First-principles data

Zr8C3As2N3 [P-3m1, trigonal] by r2SCAN => shortest Zr–C distance 2.28 Å, shortest Zr–N distance 2.31 Å, shortest Zr–As distance 2.72 Å